Calculated properties

We ran r²SCAN ΔSCF on r²SCAN+rVV10 geometries on a surface Ta atom (bonded to 10 Ta, and to 2 C and Mo of the adsorbate; 0.1 Å above the adsorbate-free surface's top heavy atom) beside the adsorbed product of the step Mo(CO)6 → Mo(CO)5* + CO* on adsorbate-free Ta(110) (coverage 0.81 per nm²) (remark: its lab check passed, but had no case like this; the product may have lower forms) and found that its Ta 4f7/2 binding energy (referenced to the Fermi level, calibrated to one measured line) is 22.34 eV, its Ta 4f7/2 core-level shift with respect to the substrate line is 0.77 eV, its initial-state contribution to the Ta 4f7/2 core-level shift relative to the substrate peak is 0.71 eV and its final-state component of the Ta 4f7/2 CLS (referenced to the substrate line) is 0.06 eV.